amorphous SiO2 with 4.1 OH/nm², ZrCl4 adsorbed on a full inhibitor layer of (dimethylamino)trimethylsilane (bound by SiMe3(NMe2) + H* → SiC3H9* + C2H7N; 2.8 per nm²), 1.45 nm² cell by transition-state theory on ωB97M-V//r²SCAN+rVV10 (remark: not checked against measurements; one patch of a glass that a learned potential made; the slab has a lower form; with estimated vibrations) -> Arrhenius activation energy of molecular desorption (250 °C) 0.53 eV, log10 of the rate constant of molecular desorption in s⁻¹ (150 °C) 10.0, log10 of the rate constant of molecular desorption in s⁻¹ (250 °C) 11.2, log10 of the rate constant of molecular desorption in s⁻¹ (350 °C) 12.0
ZrF4 (β polymorph), (100) surface, ligand transfer F* + CCl4 → Cl* + CFCl3, which hands Cl to a top Zr atom (originally bonded to 6 F), 1.54 nm² cell by transition-state theory on rev-vdW-DF2//r²SCAN+rVV10 (remark: r2SCAN+rVV10 missed its lab check on barriers) -> log10 of the rate of crossing the barrier in s⁻¹ (from the gas at 1 Torr, per free site, 150 °C) -2.0, log10 of the rate of crossing the barrier in s⁻¹ (from the gas at 1 Torr, per free site, 250 °C) -1.3, log10 of the rate of crossing the barrier in s⁻¹ (from the gas at 1 Torr, per free site, 350 °C) -0.9, log10 of the rate constant of crossing the barrier in s⁻¹ (from the adsorbed state, 150 °C) 5.8, log10 of the rate constant of crossing the barrier in s⁻¹ (from the adsorbed state, 250 °C) 7.1, log10 of the rate constant of crossing the barrier in s⁻¹ (from the adsorbed state, 350 °C) 8.0
glassy Ga2O3, Ga atom (bonded to 4 O; 3.80 Å from the defect) at an O vacancy holding one H (charge +1; as H on metal; the missing O was bonded to 3 Ga; nearest metals Ga at 1.7 Å, Ga at 2.0 Å, Ga at 2.0 Å, Ga at 2.9 Å and Ga at 3.1 Å) by LAK on r²SCAN geometries (remark: such values missed their lab check; a learned potential made the glass; the sign means little, as η is near 1) -> quadrupole coupling C_Q of ⁷¹Ga -2.8 MHz
substrate-free HfO2 film with a thickness of 4 cation layers, cut parallel to the (010) plane of the polar Pca21 crystal, polar axis c, with 2 × (O replaced by 2 F) on each face per 26 Å² cell by r²SCAN on r²SCAN+rVV10 geometries (remark: not checked against measurements) -> energy of the crystal that it was cut from relative to the bulk monoclinic (P21/c) phase 61.7 meV per cation
amorphous Si36N22C28H54 (SiCN:H, [H] = 39 at.%), reaction Si-C + HF → Si-F + H-C of one molecule with one Si-C bond, at one 1.91 Å bond picked as typical, with the attacked Si bonded to 1 N and 3 C, and the leaving C to 4 Si at angles of 99°, 102° and 108° to the bond by PBE0-D3(BJ) on r²SCAN+rVV10 geometries (remark: the glass is a bond-switching model) -> calculated gap of the cell at Γ (before the molecule comes) 5.46 eV, calculated gap of the cell at Γ (with the molecule beside it, before it reacts) 5.48 eV, calculated gap of the cell at Γ (at the transition state) 5.31 eV, calculated gap of the cell at Γ (in the product) 5.49 eV
cubic calcium difluoride, H interstitial (H_i), in its lowest form at each charge by hybrid DFT (HSE06) (remark: not checked against measurements) -> transition level above the valence band top at a hydrostatic volume change of -1.5% (+1/-1) 6.040 eV, transition level above the valence band top at a hydrostatic volume change of +1.5% (+1/-1) 6.026 eV, transition level above the valence band top at -2% biaxial strain in the (001) plane in the most favourable orientation (+1/-1) 5.996 eV, transition level above the valence band top at +2% biaxial strain in the (001) plane in the most favourable orientation (+1/-1) 5.937 eV, transition level above the valence band top at -1% strain under uniaxial stress along [110] in the most favourable orientation (+1/-1) 6.043 eV, transition level above the valence band top at +1% strain under uniaxial stress along [110] in the most favourable orientation (+1/-1) 6.042 eV
interstitial O in amorphous In-Ga-Zn oxide (In:Ga:Zn = 3:1:1), at a site where it rests at charge 0 as a peroxide ion, with O bonded to Zn at 2.01 Å, Zn at 2.01 Å, Zn at 2.09 Å, and O bonded to Zn at 1.95 Å, In at 2.42 Å, Zn at 2.46 Å by DFT (r2SCAN) (remark: a learned potential made the glass; not checked against measurements, and a related check on crystals missed; the RPA puts such levels lower in energy; one site in one model) -> transition level below conduction band (0/-2) 0.68 eV
Cu2LaSn2 [#129], r2SCAN structure by LAK -> ballistic conductance per area (across the (001) plane) 0.332 ×10¹⁵ S/m², ballistic conductance per area (across the (100) plane) 0.478 ×10¹⁵ S/m², ballistic conductance per area (across the (110) plane) 0.459 ×10¹⁵ S/m², ballistic conductance per area (across the (101) plane) 0.466 ×10¹⁵ S/m², ballistic conductance per area (across the (111) plane) 0.452 ×10¹⁵ S/m²
HfCl4 on a Si(100)-(2×1) slab whose dimers each hold one OH and one H, with all OH on the same side of the row, coverage 0.85 per nm², intact by r²SCAN+rVV10 (remark: not checked against measurements) -> adsorption energy (negative if bound) -1.25 eV
single Bi atom on free-standing ML 1H-MoSe2 with a pair of nearest-neighbour vacant Se columns by rev-vdW-DF2 on r²SCAN+rVV10 geometries (remark: not checked against measurements; leaving the opening costs more) -> barrier to pass through the sheet from where it lands 2.04 eV
In_Pd in the outermost atomic layer of Pd(111) by r²SCAN+rVV10 on rescaled rev-vdW-DF2 geometries (remark: the same calculation in rev-vdW-DF2 missed its lab check on pure metals) -> substitution energy (In taken from gaseous InH3 minus 3/2 H2, Pd returned to solid Pd) -4.57 eV, segregation energy (from the like site 4.5 Å deep, negative if this site is favored) -0.34 eV
splitting of chemisorbed SiBrCl into adsorbed SiBr and a chlorine adatom on Si-terminated Mo3Si(110) by harmonic transition-state theory on r²SCAN+rVV10//rev-vdW-DF2 (remark: the same calculation in rev-vdW-DF2 missed its lab check on barriers) -> log10 of the forward rate constant in s⁻¹ (200 °C) 7.0, log10 of the forward rate constant in s⁻¹ (300 °C) 8.0, log10 of the forward rate constant in s⁻¹ (400 °C) 8.7, log10 of the backward rate constant in s⁻¹ (300 °C, per site at unit coverages) 8.3
glassy InGaZnO4, O atom (neighbours Zn at 1.84 Å (which has 4 O), Ga at 1.91 Å (5 O), In at 2.15 Å (6 O)), defect-free, quenched sample 1, 1 eV broadening, energy scale calibrated to ZnO's measured peak by r²SCAN with half a core hole (remark: not checked against measurements; a learned potential made the glass) -> peak cross-section of the O K-edge absorption (1st of 3 peaks) 0.84 Mb, peak cross-section of the O K-edge absorption (2nd of 3 peaks) 0.91 Mb, peak cross-section of the O K-edge absorption (3rd of 3 peaks) 1.03 Mb
amorphous In-Ga-Zn oxide (In:Ga:Zn = 1:2:1), Ga atom (bonded to 5 O; 3.54 Å from the defect) at interstitial H (charge -1; as a hydroxyl; nearest metals In at 2.5 Å, In at 2.6 Å, In at 2.6 Å, Ga at 2.9 Å and In at 3.0 Å) by LAK on r²SCAN geometries (remark: such values missed their lab check; a learned potential made the glass; it may ionize in a larger cell; metals trap two of the electrons, and in HSE06 such forms are almost never as stable as charge +1; includes a lasting rearrangement of the glass) -> quadrupole coupling C_Q of ⁷¹Ga -27.9 MHz
bond scission in a free W(CO)5(PH3) molecule to form W(CO)5 and PH3 by r²SCAN-D4//ωB97X-D3(BJ) (remark: not checked against measurements) -> bond dissociation energy at 0 K 1.65 eV
clean TiN (100) facet, reaction HexSH → C6H13S* + H* (by S-H scission, on the surface's metal atoms; HexSH = hexanethiol), 1.16 nm² cell, gas at 10 Pa by transition-state theory on rev-vdW-DF2//r²SCAN+rVV10 (remark: this method missed its lab check on sticking probabilities; a structure isn't fully relaxed; assumes that the H is carried off; crowded by its periodic images; with estimated vibrations) -> log10 of the net rate per site in s⁻¹, ignoring competing reactions (150 °C) 4.2, log10 of the net rate per site in s⁻¹, ignoring competing reactions (250 °C) 3.5, log10 of the net rate per site in s⁻¹, ignoring competing reactions (350 °C) 2.7, log10 of the net rate per site in s⁻¹, ignoring competing reactions (450 °C) 2.2
elementary step CH3CO* + * → CH3* + CO* on Mo(321) by RPBE//rev-vdW-DF2 -> activation barrier from the adsorbed reactant 1.12 eV
P21/c HfO2 co-doped with 6.25% Al and 3.12% Si on the cation sublattice, charge-compensated by vacancies on 1.56% of O sites, stress-free, one quasi-random Hf29Al2SiO63 cell by DFT-PBEsol (remark: not checked against measurements) -> energy relative to the polar Pca21 phase -45.7 meV per formula unit
reaction NCl2(g) + e⁻ → NCl⁺(g) + Cl⁻(g) + e⁻ by CCSD(T)//ωB97X-D3(BJ) (remark: not checked against measurements) -> thermochemical threshold energy at 0 K 9.12 eV
single Ru adatom on the Ru_0.75Si_0.25 surface alloy on Ru(0001) (alloyed in the top layer only) by r²SCAN+rVV10 (remark: not checked against measurements; the slab's magnetism may be an artefact; the added element's arrangement is assumed) -> hopping diffusion barrier in the easiest direction 0.952 eV, barrier for exchange with a surface atom 1.077 eV
a shorted capacitor of polar (Pca21) Hf0.5Zr0.5O2 (001) between Mo(110) electrodes, 8 cation planes thick, ordered alloy, bcc Mo strained to fit the film, abrupt single-domain model, polarization counted from cubic fluorite, with 1/6 O removed for each outermost cation at its top interface, polarized away from the top interface, planes counted from the interface that the polarization points away from by r²SCAN+rVV10 (remark: not checked against measurements) -> out-of-plane polar cation-anion offset in cation plane 2 0.27 Å, out-of-plane polar cation-anion offset in cation plane 3 0.28 Å, out-of-plane polar cation-anion offset in cation plane 4 0.28 Å, out-of-plane polar cation-anion offset in cation plane 5 0.28 Å, out-of-plane polar cation-anion offset in cation plane 6 0.29 Å, out-of-plane polar cation-anion offset in cation plane 7 0.28 Å
reaction of H3O⁺(aq) with the GaSb model cluster GaCl2(H2O)-SbH2 that hydrolyzes the Ga–Sb bond, 3 further explicit waters, etchant at 1 mol/L, hydrolysis by ωB97M-V/SMD//B3LYP-D4 (remark: this method missed its lab check; includes the metal's uptake of water; the metal may hold too few waters) -> Gibbs energy of the reactant complex relative to the separated reactants (25 °C) 25.2 kJ/mol, Gibbs energy of the first transition state relative to the separated reactants (2 H transfers, 25 °C) 90.8 kJ/mol, Gibbs energy of the intermediate relative to the separated reactants (with the bond whole and no new group other than water on the metal, 25 °C) 57.0 kJ/mol, Gibbs energy of the second transition state relative to the separated reactants (Ga-Sb breaks, 25 °C) 74.2 kJ/mol, Gibbs energy of the product complex relative to the separated reactants (25 °C) 29.6 kJ/mol
w-BeO with a 180° domain wall on (21-30), an IDB* with a kink every 2½ cells, whose step moves those kinks, at +4% biaxial strain across the polar axis by DFT (r2SCAN) (remark: not checked against measurements) -> wall energy 203.4 mJ/m², barrier for the whole wall to move one step 162.1 mJ/m², change in polarization across the wall 227.6 μC/cm²
bare W(110) surface, C atom (bonded to 2 H and C, and to 3 W of the surface) of intact adsorbed (2,4-dimethylpentadienyl)(ethylcyclopentadienyl)ruthenium, coverage 0.88 per nm² by RPBE ΔSCF on r²SCAN+rVV10 geometries (remark: its lab check passed, but had no case like this; partly dissociated, with a bond stretched by over 18%) -> core-level C 1s binding energy (from the Fermi level, calibrated to one measured line) 284.78 eV
the reaction AlCl2I* → AlClI* + Cl* on Al/Ni-terminated NiAl(110) by harmonic transition-state theory on rev-vdW-DF2 (remark: this method missed its lab check on barriers; a pose with a barely broken bond is lower) -> log10 of the forward rate constant in s⁻¹ (200 °C) 7.6, log10 of the forward rate constant in s⁻¹ (300 °C) 8.5, log10 of the forward rate constant in s⁻¹ (400 °C) 9.2
aqueous Si(OH)3-OSi(OSiH3)3 + F⁻ reaction (Si–O cleavage, SiO2 cluster model), 3 further explicit waters, etchant at 1 mol/L, associative path by LC-ωPBE-D3(BJ)/SMD//B3LYP-D4 (remark: this method missed its lab check; the change with temperature is unreliable) -> log10 of the Eyring rate per bond in s⁻¹ (80 °C, 1 mol/L of etchant) 2.9
neutral F atom interacting with a neutral Hf atom in vacuum, lowest electronic state found, positive if the Hf end is positive by scalar-relativistic r²SCAN -> dipole moment (1.1 Å apart) -2.94 D, dipole moment (1.2 Å apart) -2.03 D, dipole moment (1.3 Å apart) -1.29 D, dipole moment (1.4 Å apart) -0.68 D, dipole moment (1.5 Å apart) -0.16 D, dipole moment (1.6 Å apart) 0.30 D
a regular Si-Si bond near the interface of SiO2 on Si(001) (model 3), 1.6 Å into the Si from interface 1, total charge 0, reaction: Si-Si + H2 → Si-H + H-Si by hybrid DFT (HSE06) (remark: one path at one site in one model; the reactants have a lower arrangement; not checked against measurements) -> forward barrier 1.71 eV, reaction energy (final less initial state) 0.02 eV
•C≡Si3 defect near the Al2O3/4H-SiC(0001) interface, 1.0 Å into the 4H-SiC from interface 2, the C face, (000-1), of 4H-SiC against Al2O3, total charge 0, reaction: C-H → bare C + H in a nearby bond by hybrid DFT (HSE06) (remark: one path at one site in one model; the atom ends bonded to another, not bare; the bonds that change differ from those named; the products have a lower arrangement; this method missed its lab check) -> reverse barrier 1.42 eV, reaction energy (final less initial state) 1.63 eV
the reaction SiCl* + H* → HCl* + Si* on Si-terminated PtSi(011) (axes b < a < c) by optB88-vdW//rev-vdW-DF2 (remark: not checked against measurements) -> reaction energy (each species adsorbed separately) 1.71 eV
Hf-substituted perovskite CaTiO3 (4 Hf on Ti sites per 8 formula units), one quasi-random cell, stress-free, space group P1 by HSE06 on r²SCAN+rVV10 geometries (remark: not checked against measurements) -> calculated band gap 4.5 eV
copper dialuminide [#140], Pd diffusion by exchange with a vacancy, on Al's site, paired with a vacancy of Al by PBEsol on r²SCAN geometries (remark: not checked against measurements) -> solute-vacancy binding energy (positive if they attract) 0.15 eV